First-principles data

r2SCAN+rVV10 gives triclinic potassium gold tin sulfide (K2Au2SnS4) in P-1 a conduction-band effective mass at 7° from [10−1] of 0.40 mₑ, a me* at 11° from the (010) plane normal of 0.53 mₑ and a conduction-band effective mass at 12° from [101] of 0.70 mₑ. r2SCAN+U predicts that CdCrF5 in C2/c has an electron effective mass me* at 2° from c of 0.99 mₑ, an electron effective mass along b of 3.4 mₑ and an effective electron mass at 2° to the a* axis of 3.5 mₑ. r2SCAN+U gives tetragonal chromium titanium oxide (Cr2TiO4) in I4_1/amd an electron effective mass in the ab plane of 1.6 mₑ and an electron effective mass me* along the c direction of 2.9 mₑ. r2SCAN+U+rVV10 predicts that monoclinic MnH2Cl6 in C2/c has a me* at 4° from a of 7.7 mₑ, an electron effective mass along b of 10 mₑ and a me* (4° from c*) of 14 mₑ. r2SCAN+rVV10 gives triclinic C15H18N4 in P-1 a conduction-band effective mass at 9° from [10−1] of 2.1 mₑ, a conduction-band effective mass at 31° from [1−10] of 12 mₑ and a conduction-band effective mass at 20° from [111] of 25 mₑ. r²SCAN predicts that trigonal sodium cobalt sulfide (NaCoS2) in P-3m1 has an electron effective mass in the ab plane of 0.60 mₑ and an electron effective mass me* along the c direction of 1.2 mₑ. r2SCAN+rVV10 gives TlScTe2 in R-3m an electron effective mass in the ab plane of 0.59 mₑ and an electron effective mass me* along the c direction of 11 mₑ. r²SCAN predicts that monoclinic sodium europium niobium phosphide (Na5EuNbP4) in Cc has a conduction-band effective mass at 12° from [101] of 0.47 mₑ, an electron effective mass along b of 1.4 mₑ and a conduction-band effective mass at 2° from [10−1] of 1.6 mₑ. r²SCAN predicts that Au2B2Se3S in C2 has a me* at 10° from a of 0.19 mₑ, an electron effective mass along b of 0.22 mₑ and a me* (10° from c*) of 0.26 mₑ. r²SCAN gives triclinic Li4FeSbPo2O12 in P1 a conduction-band effective mass at 20° from [01−1] of 0.61 mₑ, a conduction-band effective mass at 16° from [1−1−1] of 0.85 mₑ and a conduction-band effective mass at 15° from [111] of 0.90 mₑ. r2SCAN+rVV10 predicts that C9H11N3O2S in P-1 has a conduction-band effective mass at 11° from [11−1] of 1.4 mₑ, a conduction-band effective mass at 4° from [1−1−1] of 2.2 mₑ and a me* at 25° from a of 4.0 mₑ. r2SCAN+U+rVV10 gives Li6TiI8 in R-3m an electron effective mass in the ab plane of 16 mₑ and an electron effective mass me* along the c direction of 24 mₑ. r2SCAN+rVV10 predicts that monoclinic lanthanum gallium selenide (LaGaSe2) in Pm has a me* at 3° from a of 0.36 mₑ, an electron effective mass along b of 0.49 mₑ and a me* (3° from c*) of 1.4 mₑ. r2SCAN+rVV10 predicts that triclinic C9H12ClN in P-1 has a me* (5° from c*) of 5.7 mₑ and a conduction-band effective mass at 4° from [1−10] of 33 mₑ. r2SCAN+rVV10 predicts that TlPHSe3 in C2/m has an electron effective mass along b of 0.24 mₑ, an electron effective mass along the a axis of 0.26 mₑ and a conduction-band effective mass normal to the (001) plane of 1.2 mₑ. r²SCAN gives Fr2Rb3IO6 in C2/m an effective electron mass along a* of 0.38 mₑ, an electron effective mass along b of 0.39 mₑ and an electron effective mass me* along the c direction of 0.39 mₑ.